First-principles data

Calculations on a Zn(0001) [P6_3/mmc]/Na2S(111) [Fm-3m] Schottky contact, fit 3 with r²SCAN+rVV10 with HSE06 band edges (remark: this method failed a lab check: a barrier's change between two metals on one substrate) yield an electron barrier of 0.944 eV and a hole barrier of 2.64 eV.
With HSE06 with r²SCAN's spin-orbit shift, we obtain for CaI2 on MoSi2N4 a calculated lower sheet's gap of 2.40 eV and a calculated upper sheet's gap of 4.65 eV.